Computed values

1. YLu2TaO7 [Cmcm, no. 63], +0.75% biaxial strain parallel to (001): HSE largest Y–ligand distance in the first coordination shell 2.617 Å, lattice strain perpendicular to the (001) planes -0.508 %
2. GaAs5Se6Te3 [P3m1, no. 156], -1.5% biaxial strain parallel to (0001): HSE06+D3(BJ) calculated bandgap 0.38 eV
3. CdHg3Zn3S7 [R3m, no. 160]: r²SCAN formation energy per atom -0.58 eV per atom
4. C8H4As2 [P2_1/c, no. 14], 1.5 GPa: rVV10 unit cell dimension a 4.206 Å, lattice parameter b 9.455 Å, lattice constant c 10.11 Å, D_calc 2.252 g/cm³, nearest-neighbor distance averaged over all atoms 1.261 Å, smallest first-neighbour distance of arsenic 1.728 Å